bromellite (BeO), F_i defect; r2SCAN with HSE06 band edges (remark: a lower state may be missing; such peaks were too low in GaN); free-to-bound emission peak (radiative electron capture, initial q = 0): 3.57 eV
SiH3 adsorbed on the Ru(0001) surface with 2.5 preadsorbed acetylacetonate ligands per nm², 1.59 nm² cell, acac: acetylacetonate; r2SCAN+rVV10//rev-vdW-DF2 (remark: the same calculation in rev-vdW-DF2 missed its lab check on clean surfaces); formation energy relative to SiH4(g) and H2(g): -2.50 eV
amorphous Al2O3/amorphous SiO2 heterostructure, O atom (bonded to 1 H at 0.98 Å and 2 Al at 1.76 to 1.92 Å; bonded to the added H; 5.6 Å into the amorphous Al2O3 from the interface) at interstitial H (charge +1; 5.1 Å into the amorphous Al2O3 from the interface) in a stack; r2SCAN ΔSCF on HSE06 geometries (remark: atoms' shifts narrowly missed their lab check; one small model of the interface; includes a wider rearrangement of the stack); O 1s binding energy shift relative to the average inside the defect-free amorphous Al2O3: 1.41 eV
one K atom on defect-free freestanding single-layer 1T-HfS2; r2SCAN+rVV10 (remark: this method missed its lab check); binding energy at the global-minimum site with respect to the free atom, positive if bound: 2.80 eV; ΔE at the most stable site vs. bulk K: -1.88 eV
gas-phase reaction W((CH3)3CN)2(N(CH3)2)2 → W((CH3)3CN)2(CH3NCH2) + HN(CH3)2; r2SCAN+rVV10//PBE0-D3(BJ) (remark: not checked against measurements; a species has a lower, rearranged form); enthalpy of reaction at 298 K: 270.7 kJ mol⁻¹
amorphous oxide of In and Ga in the atomic ratio 1:1, Ga atom (bonded to 4 O at 1.81 to 1.88 Å), non-defective cell, melt-quench realization 4; r2SCAN meta-GGA (remark: such values missed their lab check; a learned potential made the glass); C_Q (e²qQ/h) of ⁷¹Ga: 22.8 MHz; quadrupolar asymmetry parameter η_Q: 0.53
CO⁺ + AlCl3 + 2e⁻ fragmentation channel of gas-phase AlCl3(CO) under electron impact; CCSD(T)//ωB97X-D3(BJ) (remark: not checked against measurements); minimum energy thermochemically required for the reaction at 0 K: 14.47 eV
wurtzite AlN (P63mc), P_N defect, charge 0, atom: P with 4 Al at 2.18 to 2.22 Å, part of the defect; PBEsol ΔSCF on r2SCAN geometries (remark: such values missed their lab check, which had only other elements); P 2p core-level shift with respect to P_Al in the +2 charge state: -7.08 eV
an N dangling bond (backed by three Ga) near the interface of SiO2 on the polar faces of Al0.25Ga0.75N, 1.0 Å into the Al0.25Ga0.75N from interface 2, the N face, (000-1), of Al0.25Ga0.75N against SiO2, total charge 0, reaction: N• + H2 → N-H + H; HSE06 hybrid DFT (remark: one path at one site in one model; not checked against measurements); formation energy of the initial state from the neutral dangling bond and gas-phase H2: 0.79 eV; energy at the top of the minimum-energy path relative to the unreacted neutral dangling bond and isolated H2: 1.18 eV; final-state energy relative to the isolated neutral dangling bond and gas-phase H2: 0.20 eV; asymptotic reaction energy (separated reactants to separated products): -0.11 eV
amorphous InGaZnO4 of low density (5.53 g/cm³), O atom (bonded to 3 In and 1 Ga; 3.15 Å from the defect) at interstitial H (charge -1; as a hydroxyl; nearest metals Ga at 2.4 Å, In at 2.8 Å, In at 2.8 Å, Ga at 2.9 Å and Zn at 2.9 Å); r2SCAN meta-GGA (remark: not checked against measurements; a learned potential made the glass; it may ionize in a larger cell; metals trap two of the electrons, and in HSE06 such forms are almost never as stable as charge +1; includes a lasting rearrangement of the glass; without the cell's charged background, about 0.2 eV higher per unit of positive charge; with the core hole its sign may differ); initial-state O 1s core-level shift (CLS) from the mean O binding energy in the defect-free film: -0.07 eV; initial-state contribution to the O 1s binding energy shift, referenced to the same atom with no defect present: 0.10 eV
the reaction CH2CH* + O* → CH2C* + OH* on Cu(111); rev-vdW-DF2 (remark: not checked against measurements); energy change of the surface reaction, each species adsorbed on its own: -0.24 eV
the gas-phase reaction GaH2(NMe2) → GaH(NMe2) + H; a collision-limit estimate on ωB97M-V//PBE0-D3(BJ) (remark: not checked against measurements); log10 of the upper limit to the high-pressure-limit rate constant (s⁻¹) at 200 °C: -20.9; log10 of the upper limit to the high-pressure-limit rate constant (s⁻¹) at 300 °C: -14.3; log10 of the upper limit to the high-pressure-limit rate constant (s⁻¹) at 400 °C: -9.6
reaction Al(CH3)(Cp)* → Al(Cp)* + CH3* on Al/Co-terminated CoAl(110); optB88-vdW//rev-vdW-DF2 (remark: the same calculation in rev-vdW-DF2 missed its lab check); forward barrier E_a,fwd, referenced to the adsorbed reactant: 1.11 eV
β-N4Si3 (P63/m), V_N–Si_N complex, at N sites with 3 Si neighbors (average 1.74 Å) and 3 Si neighbors (average 1.74 Å), spin moment 1 μB in the -1 charge state and 0 μB in the -2 charge state; HSE06 hybrid DFT (remark: one charge is never the lowest (negative U)); mass-weighted displacement ΔQ between charge states -1 and -2: 1.82 amu^½ Å; maximum atomic displacement between charge states -1 and -2: 0.18 angstrom
Y–O bond cleavage in YF2(H2O)-OY(OH)2(H2O) (a cluster model of Y2O3) by HF2⁻ in aqueous solution, 3 additional explicit water molecules, 1 M etchant, pathway in which the metal first binds the incoming group; ωB97M-V/SMD//B3LYP-D4 (remark: this method missed its lab check; the change with temperature is unreliable; rough, as its top isn't a saddle; the metal has fewer neighbors than in many solids, so may react far more easily than its film; the metal may hold too few waters; ωB97M-V's barriers on metals are below measured ones; forms with a further bridge, which can be much lower, were left out); maximum Gibbs energy rise from the reactants or any minimum to a later transition state at 80 °C: 40.2 kJ mol⁻¹; decadic logarithm of the Eyring–Polanyi rate per bond in s⁻¹ at 80 °C with etchant at 1 mol dm⁻³: 6.9
free-standing 1T-PtSe2 monolayer with B at the Se site; HSE06 hybrid DFT (remark: depends on the cell's size; a hybrid suits the metal reservoir poorly; not checked against measurements); formation energy when neutral (from α-B and solid Se): 2.48 eV